Computed values

- rutile GeO2 (P42/mnm), Cr on Ge's site, charge +1, spin 1/2, about D2h symmetry, nucleus: Ge with 6 O at 1.87 to 1.96 Å, 3.46 Å from the atom with the most spin, mean of 4 alike: PBEsol on HSE06 geometries (remark: the isotropic part lacks core polarization) isotropic ⁷³Ge hyperfine constant -4.82 MHz, ⁷³Ge dipolar hyperfine constant T (A∥ = a_iso + 2T) -0.27 MHz
- lone Bi adatom at a square-microfaceted A step on Ti(0001): r2SCAN+rVV10 (remark: this method missed its lab check on barriers) terrace hopping barrier, upper terrace 0.043 eV, diffusion barrier for hopping along the lower step edge 0.217 eV, interlayer hopping barrier Ea, upper step edge → lower terrace 1.000 eV, additional step-edge barrier for hopping down, taken as descent saddle energy minus terrace saddle energy 0.853 eV, activation energy for step descent via the exchange mechanism, starting at the upper edge 0.206 eV, Ehrlich–Schwoebel barrier for exchange (step-descent saddle energy minus terrace saddle energy) 0.059 eV
- Al_Ge point defect in unsupported puckered 2D GeS: r2SCAN+rVV10 favoured charge state q for EF in the middle of the gap 0.00 e
- decomposition of adsorbed Al(CH3)Cl to adsorbed AlCl and adsorbed CH3 on the Rh(100) surface: rev-vdW-DF2 (remark: this method missed its lab check; the saddle is mainly another motion than the bond's breaking) transition-state energy relative to the adsorbed reactant 0.23 eV
- amorphous In-Ga oxide (In:Ga = 1:2), Ga atom (bonded to 4 O at 1.82 to 1.91 Å) (the lower in coupling of 2 such), defect-free, quenched sample 3: r2SCAN with semicore states (remark: such values missed their lab check; a learned potential made the glass) nuclear quadrupole coupling constant C_Q of ⁷¹Ga -15.7 MHz
- magnesium oxide (MgO) (Fm-3m, cubic), vacancy–F complex (VMg–FO), charge +2, spin 3/2, about C2v symmetry, nucleus: F with 5 Mg at 2.09 to 2.18 Å, part of the defect, 3.05 Å from the atom with the most spin: r2SCAN on HSE06 geometries (remark: HSE06, which gave the structure, may spread the hole too far) N↑ − N↓ in the atom's Voronoi cell 0.000 electrons
- the aqueous cleavage of the Zr-O bond of ZrF3-OZr(OH)3 (a cluster model of ZrO2) by H3PO4, 3 further explicit waters, etchant at 1 mol/L, an alternative to the lowest path found, a path on which the metal first binds the new group: ωB97M-V/C-PCM//B3LYP-D4 (remark: this method missed its lab check; the metal has fewer neighbors than in many solids, so may react far more easily than its film; the metal may hold too few waters; ωB97M-V's barriers on metals are below measured ones; forms with a further bridge, which can be much lower, were left out) Gibbs free energy of activation ΔG‡ at 25 °C for the greatest climb from the reactants or any previously reached minimum 67.2 kJ mol⁻¹
- Y,F-codoped monoclinic HfO2 (P21/c) with Y on 3.12% of cation sites and F on 1.56% of anion sites, fully relaxed, single Hf31YO63F SQS: HSE06 mean strain-clamped static permittivity, electronic plus ionic 16.8, lowest principal low-frequency permittivity at constant strain, electronic plus ionic 14.2, intermediate principal clamped static permittivity ε^S 17.3, largest principal low-frequency dielectric constant, clamped (fixed strain) 18.9